(110) surface of GaAs with one OH group bound to each outermost gallium atom and one hydrogen atom to each outermost arsenic atom, C atom (in C2H6In; bonded to 3 H and In; one of 2 alike) of the adsorbed product of the step O-H* + InMe3 → O-InMe2* + CH4, adsorption density 0.74 nm⁻² by PBEsol ΔSCF on r2SCAN+rVV10 geometries (remark: its lab check passed, but had no case like this; the surface is metastable, as it has a lower form; the product may have lower forms) => BE(C 1s) relative to E_vac of the surface prior to adsorption (single-line experimental calibration) 288.31 eV
α-cristobalite SiO2(101) with 2.4 OSiMe3 and 2.4 OH per nm², surface C atom (bonded to 3 H, and to C of the adsorbate; 1.3 Å below the adsorbate-free surface's top heavy atom) beside reacted trifluoroacetylacetone (enol) (turned into C6H8F3O2 (with CH3 from the slab, on Si)), coverage 0.61 per nm² by r2SCAN ΔSCF on r2SCAN+rVV10 geometries (remark: its lab check passed, but had no case like this; one of several forms of this termination; other products may be lower) => BE(C 1s) relative to E_vac of the surface prior to adsorption (single-line experimental calibration) 289.36 eV